DFT results

Task: estimate the DFT-PBEsol result for TiSiC₂ [P6₃mc, #186] (-2% biaxial strain in the (0001) plane).
Answer: cell length a 3.157 angstrom, lattice parameter c 10.49 angstrom, density ρ 3.667 g/cc, mean nearest-neighbour distance 1.905 angstrom, d_min(Ti–first shell) 1.958 angstrom and d_max from Ti to its first coordination shell 2.102 angstrom

Task: estimate the DFT-PBEsol result for GaIn₂AsSb₂ [Pmn2₁, #31] (+2.4% uniaxial strain along [100]).
Answer: cell length a 4.522 angstrom, lattice constant b 13.26 angstrom, lattice parameter c 6.140 angstrom, density ρ 5.573 g/cc, mean nearest-neighbour distance 2.619 angstrom and d_min(As–first shell) 2.459 angstrom

Q: What does DFT-PBEsol give for NbHfO₄ [R3̄m, #166] (-3% biaxial strain in the (0001) plane)?
A: The cell length a is 3.408 angstrom, the lattice parameter c is 18.08 angstrom, the density ρ is 9.186 g/cc, the mean nearest-neighbour distance is 2.120 angstrom, the d_min(O–first shell) is 2.115 angstrom and the d_max from O to its first coordination shell is 2.238 angstrom.

Task: estimate the DFT-PBEsol result for scandium orthoaluminate [R3c, #161].
Answer: cell length a 5.073 angstrom, lattice parameter c 13.20 angstrom, density ρ 4.062 g/cc, mean nearest-neighbour distance 1.917 angstrom, d_min(Sc–first shell) 2.055 angstrom and d_max from Sc to its first coordination shell 2.186 angstrom
As measured, ScAlO3 (perovskite, Pnma) has a density of 4.28 g/cm³.

Q: What does DFT-PBE give for TiWCo6 [P4/mmm]?
A: The cell length a is 5.057 angstrom, the lattice parameter c is 3.587 angstrom, the density ρ is 10.59 g/cc, the mean nearest-neighbour distance is 2.522 angstrom, the d_min(Ti–first shell) is 2.529 angstrom and the d_max from Ti to its first coordination shell is 2.539 angstrom.

Task: estimate the DFT-r2SCAN result for Cu5F3Cl2 [R-3m] (at 3 GPa).
Answer: cell length a 3.513 angstrom, lattice parameter c 35.05 angstrom, density ρ 5.927 g/cc, mean nearest-neighbour distance 2.303 angstrom and mean Cu-site bond distance (CN = 6) 2.347 angstrom

Q: What does DFT-PBE give for ordered CdS₀.₅Se₀.₅ [P3m1, #156]?
A: The cell length a is 4.292 angstrom, the lattice parameter c is 28.01 angstrom, the density ρ is 4.992 g/cc and the mean nearest-neighbour distance is 2.604 angstrom.

Task: estimate the DFT-PBEsol result for NbFePb₂O₆ [Fm3̄m, #225] (spins ferromagnetic).
Answer: cell length a 7.791 angstrom, density ρ 9.259 g/cc and mean nearest-neighbour distance 2.085 angstrom
In the lab, PbNb0.5Fe0.5O3 (alloy, rhombohedral perovskite, R3m) shows a density of 8.47 g/cm³ (ceramic, 298 K, X-ray density, X-ray diffraction).